Crystal	Space group	experimental value	Functional	Result
KAg3VTe4 (potassium silver vanadium telluride)	R3m, No. 160	-	r2SCAN+rVV10	magnetisation 0.042 T; spin polarisation at Fermi level 100 %
Rb6HgF12 (rubidium mercury fluoride)	R-3, No. 148	-	DFT (r2SCAN)	magnetisation 0.055 T; spin polarisation at Fermi level 100 %
CaCu5-type Co5Th	-	saturation moment per atom 0.783 μB (0 K)	DFT (r2SCAN)	magnetisation 0.96 T; spin polarisation at Fermi level -72 %
Eu2VF8	P-1	-	r2SCAN+U	magnetisation 1.11 T; spin polarisation at Fermi level 100 %
BaCuCo2Cl8	P-1	-	r2SCAN+U+rVV10	magnetisation 0.21 T
Ca2ZnRhO5 (calcium zinc rhodium oxide)	Cmc2_1, No. 36	-	DFT (r2SCAN)	magnetisation 0.11 T; spin polarisation at Fermi level -100 %
MnN2F2	C2/m	-	r2SCAN+rVV10	magnetisation 0.80 T
ordered Ba0.0625Sr0.9375	P4/mmm, No. 123	-	DFT (r2SCAN)	magnetisation 0.037 T; spin polarisation at Fermi level -8 %
intermetallic Sr3Ca12Ag	P4/mmm, No. 123	-	DFT (r2SCAN)	magnetisation 0.021 T; spin polarisation at Fermi level -9 %
Ce3BO3S3	P-1, No. 2	-	DFT (r2SCAN)	magnetisation 0.19 T
CrPuS3 (chromium plutonium sulfide)	Pnma, No. 62	-	DFT (r2SCAN)	magnetisation 0.62 T; spin polarisation at Fermi level 100 %
Ti2CrIr	P4/mmm	-	DFT (r2SCAN)	magnetisation 0.17 T; spin polarisation at Fermi level -66 %
La4CoN (lanthanum cobalt nitride)	C2/m, No. 12	-	r2SCAN+rVV10	magnetisation 0.029 T; spin polarisation at Fermi level 15 %
Cu3O2H2F4	P2_1/c, No. 14	-	DFT (r2SCAN)	magnetisation 0.10 T
KCeNiS3 (potassium cerium nickel sulfide)	Cmcm, No. 63	-	DFT (r2SCAN)	magnetisation 0.080 T
Mn3OF5	C2/m, No. 12	-	r2SCAN+U	magnetisation 0.43 T
Ba3PtAs (barium platinum arsenide)	P2_1/c, No. 14	-	r2SCAN+rVV10	magnetisation 0.043 T; spin polarisation at Fermi level 52 %
MnInMoF6 (manganese indium molybdenum fluoride)	P-31c, No. 163	-	r2SCAN+U	magnetisation 0.58 T
intermetallic VCr2Ga	Ama2, No. 40	-	DFT (r2SCAN)	magnetisation 0.098 T; spin polarisation at Fermi level -32 %
Ba3In2PaO9	P-3m1	-	DFT (r2SCAN)	magnetisation 0.049 T; spin polarisation at Fermi level -83 %
intermetallic PuPd	Pnma, No. 62	-	DFT (r2SCAN)	magnetisation 1.39 T; spin polarisation at Fermi level 53 %
intermetallic Hf2Fe3Ga4	Fmmm, No. 69	-	DFT (r2SCAN)	magnetisation 0.45 T; spin polarisation at Fermi level 26 %
ZrMn3B2 (zirconium manganese boride)	P6/mmm, No. 191	-	DFT (r2SCAN)	magnetisation 0.98 T; spin polarisation at Fermi level -35 %
Sc2ZrF11 (scandium zirconium fluoride)	Ibam, No. 72	-	DFT (r2SCAN)	magnetisation 0.062 T